DFT results

| Formula | System | Theory | Remark | Result |
|---|---|---|---|---|
| W solute at the (101̄1)[12̄10] symmetrical tilt grain boundary in hcp Ru | solute concentration at the boundary of 1 atom/0.66 nm² | r²SCAN | not checked against measurements | free-surface segregation energy from a substitutional site in bulk Ru (negative if bound) (solute left where the cleavage finds it) 0.30 eV |
| amorphous multicomponent oxide with In, Ga and Zn cations in a mole ratio of 4:1:1 | O atom (neighbours Zn at 2.08 Å (which has 4 O), In at 2.11 Å (6 O), In at 2.16 Å (5 O), Zn at 2.38 Å (5 O); 2.33 Å from the defect) at interstitial H (charge 0; as H on metal; nearest metals Zn at 1.7 Å, In at 2.5 Å, In at 2.7 Å, Zn at 2.9 Å and In at 3.1 Å) | HSE06 on r²SCAN geometries | a learned potential made the glass; the structure isn't a minimum in HSE06; this form is never the stable one in HSE06 | isotropic ¹⁷O hyperfine coupling -40.0 MHz; principal ¹⁷O hyperfine value (smallest in size) -13.0 MHz; principal ¹⁷O hyperfine value (middle in size) -13.0 MHz; principal ¹⁷O hyperfine value (largest in size) -96.0 MHz |
| gaseous Hf(MeCp)(NMe2)⁻ | doublet, anion of: (dimethylamido)(methylcyclopentadienyl)hafnium | ωB97X-D3(BJ) | - | shortest Hf-C distance (center to ligand) 2.474 Å; longest Hf-C distance (center to ligand) 2.625 Å; Hf-N distance 2.093 Å; MeCp-Hf-N angle 174 degrees |
| alpha-quartz O₂Si | complex of a H interstitial defect and a substitutional B impurity at the Si site (Hᵢ–B_Si), charge +1, spin 1/2, about C1 symmetry, nucleus: H with 1 O at 0.98 Å, part of the defect, 2.92 Å from the atom with the most spin | HSE | HSE06, which gave the structure, may spread the hole too far | principal ¹H hyperfine value (smallest in size) -1.41 MHz; principal ¹H hyperfine value (middle in size) -3.33 MHz; principal ¹H hyperfine value (largest in size) 5.02 MHz |